Calculated properties

monoclinic O2Zr, Se_O center, charge -1, spin 1/2, on the O site with 3 Zr at a mean 2.09 Å, about C1 symmetry, nucleus: Zr with 6 O at 2.14 to 2.27 Å and 1 Se at 2.49 Å, with the most spin | DFT-HSE06 (remark: hardly checked against measurements for such a metal; the orbital term is left out, and may be large; the isotropic part lacks core polarization) | anisotropic component (A∥ − A_iso)/2 of the ⁹¹Zr hyperfine tensor: 10.3 MHz
HfZrO4 (Pc), Au on Hf's site, polar orthorhombic phase, Hf and Zr in alternate (001) planes, charge -2, spin 1/2, about C1 symmetry, nucleus: Zr with 7 O at 2.05 to 2.23 Å, 3.44 Å from the atom with the most spin | PBEsol on HSE06 geometries (remark: hardly checked against measurements for such a metal; the isotropic part lacks core polarization) | anisotropic component (A∥ − A_iso)/2 of the ⁹¹Zr hyperfine tensor: -0.27 MHz